DFT results

Mn$_{3}$Si$_{2}$Te$_{6}$ (manganese silicon telluride) (P-31c, trigonal) by r2SCAN => crystal density 5.31 g/cc, atomization energy per atom 3.33 eV per atom
PbMn$_{2}$O$_{6}$ (P-31m, trigonal) by r2SCAN+U => crystal density 7.11 g/cc, energy relative to the most stable decomposition products -31 meV atom⁻¹
SrMgSi$_{2}$O$_{6}$ (P-1, triclinic) by r2SCAN => crystal density 3.51 g/cc, atomization energy per atom 6.13 eV per atom
NaCl-type silver(I) iodide by r2SCAN+rVV10 => crystal density 6.97 g/cc, energy relative to the most stable decomposition products 13 meV atom⁻¹, atomization energy per atom 2.57 eV per atom [lab value: AgI (phase not stated): cohesive energy = 109 kcal/mol (four-coordinate structure); AgI (β): density = 5.67 g/cm³ (β form or βγ mixture at ordinary temperature)]
LuBi2O4I (P4/mmm) by r2SCAN => crystal density 8.91 g/cc, energy relative to the most stable decomposition products -34 meV atom⁻¹, atomization energy per atom 4.72 eV per atom
Sr2WO5 (Pnma) by r2SCAN => crystal density 6.66 g/cc, energy relative to the most stable decomposition products 4 meV atom⁻¹, atomization energy per atom 6.18 eV per atom
RhTaO4 (Cmmm) by r2SCAN => crystal density 8.63 g/cc, atomization energy per atom 6.27 eV per atom, N(E$_{F}$) 0.04 per eV per atom
Cd(NH$_{3}$)$_{2}$Br$_{2}$ (Cmcm, orthorhombic) by r2SCAN+rVV10 => crystal density 3.49 g/cc, energy relative to the most stable decomposition products -66 meV atom⁻¹, atomization energy per atom 3.17 eV per atom
ThRhSb (Pnma, orthorhombic) by r2SCAN => crystal density 10.50 g/cc, energy relative to the most stable decomposition products 91 meV atom⁻¹, atomization energy per atom 5.73 eV per atom, N(E$_{F}$) 0.04 per eV per atom
AcPdBiSb (P4/nmm, tetragonal) by r2SCAN => crystal density 9.55 g/cc, energy relative to the most stable decomposition products 25 meV atom⁻¹, atomization energy per atom 4.03 eV per atom, N(E$_{F}$) 0.56 per eV per atom
Rh2TiSn (Fm-3m) by r2SCAN => crystal density 9.85 g/cc, energy relative to the most stable decomposition products 78 meV atom⁻¹, atomization energy per atom 5.41 eV per atom, N(E$_{F}$) 0.99 per eV per atom
La5Ni2Rh3 (Immm) by r2SCAN+rVV10 => crystal density 7.93 g/cc, energy relative to the most stable decomposition products 36 meV atom⁻¹, atomization energy per atom 5.39 eV per atom, N(E$_{F}$) 0.51 per eV per atom
L12 NbZn3 (Pm-3m) by PBE => crystal density 7.86 g/cc, energy relative to the most stable decomposition products -39 meV atom⁻¹, atomization energy per atom 2.74 eV per atom, N(E$_{F}$) 0.35 per eV per atom
LiRhBi (P4/nmm, tetragonal) by r2SCAN+rVV10 => crystal density 9.36 g/cc, energy relative to the most stable decomposition products -28 meV atom⁻¹, atomization energy per atom 3.73 eV per atom, N(E$_{F}$) 0.49 per eV per atom
Sr$_{2}$Pt$_{2}$Al (Immm, orthorhombic) by PBE => crystal density 8.10 g/cc, energy relative to the most stable decomposition products 23 meV atom⁻¹, atomization energy per atom 4.41 eV per atom, N(E$_{F}$) 0.43 per eV per atom
LaNi (Pm-3m, cubic) by r2SCAN => crystal density 7.45 g/cc, energy relative to the most stable decomposition products 90 meV atom⁻¹, atomization energy per atom 4.47 eV per atom, N(E$_{F}$) 0.77 per eV per atom
YAgPo$_{2}$ (P-42$_{1}$m, tetragonal) by r2SCAN+rVV10 => crystal density 8.16 g/cc, energy relative to the most stable decomposition products 40 meV atom⁻¹, atomization energy per atom 3.91 eV per atom
B2 NiIn by r2SCAN+rVV10 => crystal density 9.66 g/cc, energy relative to the most stable decomposition products 85 meV atom⁻¹, atomization energy per atom 3.91 eV per atom, N(E$_{F}$) 0.42 per eV per atom
Zr$_{6}$Nb$_{2}$C$_{7}$ (Fm-3m, cubic) by r2SCAN => crystal density 6.80 g/cc, energy relative to the most stable decomposition products 70 meV atom⁻¹, atomization energy per atom 7.54 eV per atom, N(E$_{F}$) 0.37 per eV per atom
K2CdP2O7 (C2/c) by r2SCAN => crystal density 3.64 g/cc, energy relative to the most stable decomposition products -25 meV atom⁻¹, atomization energy per atom 4.79 eV per atom
Zr$_{2}$Ti$_{5}$N$_{8}$ (P-1, triclinic) by r2SCAN => crystal density 5.51 g/cc, atomization energy per atom 6.71 eV per atom, N(E$_{F}$) 0.28 per eV per atom
Bi$_{2}$Hg$_{5}$Si$_{4}$F$_{36}$ (P-3, trigonal) by HSE06+D3 => crystal density 5.83 g/cc, energy relative to the most stable decomposition products 1 meV atom⁻¹
CaNdNi$_{2}$ (R3m, rhombohedral) by r2SCAN => crystal density 5.05 g/cc, energy relative to the most stable decomposition products 14 meV atom⁻¹, N(E$_{F}$) 0.64 per eV per atom
Na2NiO2 (Cmc21) by r2SCAN => crystal density 3.90 g/cc, energy relative to the most stable decomposition products -54 meV atom⁻¹, atomization energy per atom 3.88 eV per atom